First-principles data

formula	space group	method	heat of formation [eV per atom]	experiment
Sr2Bi2S5	P-3m1	r2SCAN+rVV10	-1.3	-
YGe3	Cmcm	r2SCAN+rVV10	-0.5	-
rhombohedral Sb2Te3	R-3m	r2SCAN+D4	-0.1	formation enthalpy -56.5 kJ/mol (rhombohedral, 298 K)
Ni2Te	P4/nmm	r2SCAN+rVV10	0.0	-
ScAl3N4	Cm	r²SCAN	-1.6	-
LiAg4Zn7In4Te16	I-4	HSEsol	-0.5	-
cubic KCaF3	-	r²SCAN	-3.7	-
Sc5Ge2Sb2	Cmce	r2SCAN+rVV10	-1.0	-
MgHg3Se4	P-43m	r2SCAN+rVV10	-0.5	-
TaNbC2	R-3m	r2SCAN+rVV10	-0.7	-
CuSn4S8	F-43m	r2SCAN+rVV10	-0.5	-
PaC2	I4/mmm	r²SCAN	-0.4	-